Ag$_{2}$CuIn$_{2}$ (I4/mmm); r²SCAN; density of states within about 0.2 eV of the Fermi level: 0.337 states/eV per atom
Zr4Pt2NiPd (Pm); r2SCAN-L; density of states within about 0.2 eV of the Fermi level: 0.775 states/eV per atom
Sc$_{2}$HfTiRu$_{2}$Co$_{2}$ (P4mm), +1.12% shear strain between [001] and [110]; r²SCAN; density of states within about 0.2 eV of the Fermi level: 0.391 states/eV per atom; spin polarisation near the Fermi level: 38.99 %; largest spin moment on one atom: 1.241 μB; energy relative to the unstrained cell: 0.404 meV/atom; shear stress: 0.767 GPa
BaSrMgGa$_{2}$Sb$_{4}$ (Cm), on the lattice of BaSrMgGa2As4; mBEEF; density of states within about 0.2 eV of the Fermi level: 0.330 states/eV per atom
Hf4GaGeC2 (P-6m2); LAK; density of states within about 0.2 eV of the Fermi level: 0.317 states/eV per atom
Hf2IrAl5 (C2/m); HSE03; density of states within about 0.2 eV of the Fermi level: 0.347 states/eV per atom
TaSe$_{2}$ (Fmm2), -1% biaxial strain in the (010) plane; HSE06+D3(BJ); density of states within about 0.2 eV of the Fermi level: 0.621 states/eV per atom; mean Fermi velocity: 3.472 10⁵ m/s; energy relative to the unstrained cell: 3.261 meV/atom; mean in-plane stress, positive in tension: -2.497 GPa
CeRu2Sb2 (I4/mmm); LDA; density of states within about 0.2 eV of the Fermi level: 2.079 states/eV per atom; spin polarisation near the Fermi level: 65.53 %; largest spin moment on one atom: 0.671 μB
Ga$_{5}$NAs$_{3}$Sb (R3m); v2-sregTM; density of states within about 0.2 eV of the Fermi level: 0.081 states/eV per atom
Re$_{2}$GaC (P6$_{3}$/mmc); LDA; density of states within about 0.2 eV of the Fermi level: 0.818 states/eV per atom
Zr$_{2}$GaC MAX phase; LDA; density of states within about 0.2 eV of the Fermi level: 0.373 states/eV per atom
Ni$_{2}$CoCuIn$_{2}$ (P3m1), +3% biaxial strain in the (0001) plane; TM; density of states within about 0.2 eV of the Fermi level: 0.552 states/eV per atom; spin polarisation near the Fermi level: -16.87 %; largest spin moment on one atom: 1.212 μB
ReNiZn4Cd2 (P4/mmm); r²SCAN; density of states within about 0.2 eV of the Fermi level: 0.379 states/eV per atom
RaCr$_{2}$Bi$_{2}$ (I4/mmm), at 2 GPa; TPSS; density of states within about 0.2 eV of the Fermi level: 0.554 states/eV per atom; largest spin moment on one atom: 3.711 μB
ScTa$_{2}$In$_{4}$ (I4/mmm); HSE06; density of states within about 0.2 eV of the Fermi level: 0.339 states/eV per atom
Sc6CoNi (Pmmm), +2.4% uniaxial strain along [010]; PBEsol; density of states within about 0.2 eV of the Fermi level: 1.460 states/eV per atom; spin polarisation near the Fermi level: -0.03 %; largest spin moment on one atom: 0.246 μB; energy relative to the unstrained cell: 2.837 meV/atom; uniaxial stress, positive in tension: 2.024 GPa